DFT results

## Ga3ZnRh4 [Pmmm]
r²SCAN results
volume: 13.4 Å3/atom